Simulation summary

(001)-oriented AlAs2Nb2Si surface (P-4m2, no. 115) by r²SCAN => WF 5.0 eV
(21-31)-oriented intermetallic Sc2CuAl3 surface (R-3m, no. 166) by r²SCAN => WF 3.7 eV
(010)-oriented intermetallic Sc8Co2Ru surface (C2/m, no. 12), nonmagnetic calculation by r2SCAN+rVV10 => WF 3.5 eV
manganese iron niobium nitride (Mn6Fe2NbN9) (C2/m, no. 12), (101) face by r²SCAN => WF 3.9 eV
tantalum tin carbide (Ta3Sn2C2) (P6_3/mmc, no. 194), (0001) face by r²SCAN => WF 5.0 eV
RuIr2Ga4Sn (P-4n2), (001) surface by r²SCAN => WF 4.6 eV
CaNi2Zn3 (P6/mmm), (10-10) surface, another cut, no spin by r²SCAN => WF 2.8 eV
copper manganese sulfide (CuMnS2) (I-42d, no. 122), (110) face by r²SCAN => WF 5.7 eV